Crystal  Symmetry  Case  Theory  Shortest O-Al distance [Å]  Shortest O-Cu distance [Å]  Distance of O from the nearest ideal Al site [Å]  Length of O's hop [Å]
copper dialuminide  I4/mcm, No. 140  interstitial oxygen diffusion, rate-limiting transition state for 3D diffusion, O with 2 Al and 2 Cu neighbors  r²SCAN  1.74  2.21  1.43  4.24